Simulation summary

With r²SCAN, we obtain for Ca<sub>2</sub>AgOsO<sub>6</sub> [#146] a magnetic moment at the Ag site of -0.05 Bohr magnetons and a magnetic moment at the Os site of 0.48 Bohr magnetons.
With r²SCAN, we obtain for Sr<sub>8</sub>GaAl<sub>2</sub> [#12] a magnetic moment at the Ga site of -0.20 Bohr magnetons and a magnetic moment at the Al site of -0.06 Bohr magnetons.